DFT results

Calculations on gaseous CH2FCF2⁻ (singlet, in loosely held pieces, anion of: 1,1,2-trifluoroethyl radical) with ωB97X-D3(BJ) yield a shortest C–F distance of 1.338 angstrom, a C–C distance of 1.309 angstrom and a shortest C–H distance of 1.086 angstrom. With ωB97X-D3(BJ), we obtain for gaseous CHF2CF2CHF2⁻ (doublet, in loosely held pieces, anion of: 1,1,2,2,3,3-hexafluoropropane) (remark: the ion is at best metastable) a shortest C–F distance of 1.349 angstrom, a shortest C–H distance of 1.106 angstrom and a shortest C-C distance of 1.480 Å. Calculations on gaseous c-C4H3F5⁻ (doublet, much stretched, anion of: 1,1,2,2,3-pentafluorocyclobutane) with ωB97X-D3(BJ) (remark: the ion is at best metastable) yield a shortest C–F distance of 1.359 angstrom, a shortest C-C distance of 1.466 Å and a shortest C–H distance of 1.075 angstrom. Calculations on gaseous CF3CH2OCF2CHF2⁻ (doublet, in loosely held pieces, anion of: 1,1,2,2-tetrafluoroethyl 2,2,2-trifluoroethyl ether) with ωB97X-D3(BJ) yield a shortest C–F distance of 1.349 angstrom, a shortest C-C distance of 1.475 Å, a shortest C–H distance of 1.092 angstrom and a shortest C–O distance of 1.245 angstrom. With ωB97X-D3(BJ), we obtain for gaseous CF3SF5⁺ (doublet, in loosely held pieces, cation of: trifluoromethylsulfur pentafluoride) a shortest C–F distance of 1.302 angstrom, a S–C interatomic distance of 3.681 angstrom and a shortest S–F distance of 1.502 angstrom. With ωB97X-D3(BJ), we obtain for gaseous CF3NF2⁻ (doublet, much stretched, anion of: pentafluoromethylamine) a shortest C–F distance of 1.339 angstrom, a C–N interatomic distance of 1.421 angstrom and a shortest N–F distance of 1.404 angstrom. With ωB97X-D3(BJ), we obtain for gaseous C2F6⁻ (doublet, much stretched, anion of: hexafluoroethane) (remark: the ion is at best metastable) a shortest C–F distance of 1.344 angstrom and a C–C distance of 1.506 angstrom. With ωB97X-D3(BJ), we obtain for gaseous C2HF5⁻ (doublet, much stretched, anion of: pentafluoroethane) (remark: the ion is at best metastable) a shortest C–F distance of 1.348 angstrom, a shortest C–H distance of 1.079 angstrom and a C–C distance of 1.462 angstrom. Calculations on gaseous CF3CHFCHF2⁻ (doublet, much stretched, anion of: 1,1,1,2,3,3-hexafluoropropane) with ωB97X-D3(BJ) yield a shortest C–F distance of 1.351 angstrom, a shortest C–H distance of 1.078 angstrom and a shortest C-C distance of 1.464 Å.